Au10BiZn2 [P-1] | rev-vdW-DF2 | N(E) within ~0.4 eV of EF: 0.345 states/eV per atom
Fe3CoNi [P4mm] | vdW-DF-C09 | net magnetization: 1.63 μ_B/atom
ordered Hf0.5Zr0.5N [Pmmn] | MACE-MPA-0 (machine-learned potential) | Voigt–Reuss–Hill shear modulus: 148.9 GPa | aggregate Young's modulus Y (VRH): 372.7 GPa | νH: 0.251 | speed of sound (longitudinal, polycrystalline): 6.580 km/s | S-wave velocity of the polycrystalline material: 3.793 km/s | Debye temperature from elastic wave velocities: 548.6 K
GeRhTi (10-10) surface [P63/mmc], 11.2 Å thick film | HSE | theoretical bandgap: 0.00 eV
AlCuPt2 [P4/mmm], Pt_Al^× center, relative to the pure elements, supercell of 32 atoms | BEEF-vdW (remark: doubtful: it includes the strain energy of another functional's geometry) | defect formation enthalpy ΔHf: 2.69 eV
MoSSe [Pnnm], Br substituting for Se, 1 in 8 | rVV10 (remark: doubtful) | net magnetic moment of the simulation cell (spin only): 0.154 Bohr magnetons | largest on-site spin moment: 0.033 Bohr magnetons
AgCl [R3m], S_Cl center (site 2 of 4), 1 out of 16 | GGA-PBEsol (remark: doubtful: the moment doesn't fit the electron count, so bands are partly filled on this k-mesh) | theoretical width of the largest electronic gap close to EF: 0.822 eV | theoretical electronic gap between occupied and empty levels: 0.000 eV [experiment: undoped AgCl (phase not stated): band gap 3.2 eV (50 K)]
HfSTe [P-3m1], Sb_Te center, 1 out of 8 | r2SCAN+D3(BJ) | unit cell dimension a: 3.754 Å | unit-cell parameter c: 12.83 Å | mean distance between the dopant and its 3 nearest neighbours: 2.874 Å | ΔV/V (per-atom volumes): -0.325 %
Mg3Pd2RhY3 [P-62m] | r2SCAN+D3(BJ)-ATM | N(E) within ~0.2 eV of EF: 0.682 states/eV per atom
CrCo4 [I4/m] | PET-OMat-S (machine-learned potential) | formation energy: 0.06 eV atom⁻¹
Sr6N2OF3 [C2/m], neutral N interstitial, 36-atom cell | r2SCAN+D3(BJ)-ATM | N(E) within ~0.4 eV of EF: 0.001 states/eV per atom
As3BiLa6Te2 [P-1], Te_As^× center (site 2 of 2), relative to the pure elements, supercell of 36 atoms | HSE (remark: doubtful: it includes the strain energy of another functional's geometry) | defect formation enthalpy ΔHf: 0.10 eV
Ga5InS4Se2 [Cm], atomically thin sheet, layer number N = 1 | r2SCAN+D3(BJ) | conduction-band effective mass: 0.22 m_e
CdK2S4Sn [C2], I_S center (site 2 of 2), 25% I-doped | HSE | theoretical width of the largest electronic gap close to EF: 1.014 eV | theoretical electronic gap between occupied and empty levels: 0.574 eV | net magnetic moment of the simulation cell (spin only): 1 Bohr magnetons | largest on-site spin moment: 0.204 Bohr magnetons [experiment: undoped CdK2S4Sn (monoclinic): band gap 2.2 eV]
AsCsP2Zn4 [P4/mmm] | r²SCAN | theoretical width of the largest electronic gap close to EF: 0.458 eV | theoretical electronic gap between occupied and empty levels: 0.458 eV
Bi2Te3 [Pnma], atomically thin sheet, N = 2 layers | TM | electron affinity: 4.12 eV [experiment: Bi2Te3 (R-3m): electron affinity 5.2 eV]